First-principles data

bare Pd(111) surface, S atom (bonded to H and C, and to 2 Pd of the surface) of intact adsorbed EtSH, coverage 0.95 per nm²
functional: r²SCAN+rVV10
d_S-H: 1.36 Å
d_S-C: 1.84 Å
length of the shortest bond from sulfur to surface palladium: 2.27 Å
largest S(adsorbate)–Pd(surface) bond distance: 2.31 Å
height above the topmost non-hydrogen atom of the adsorbate-free surface: 1.8 Å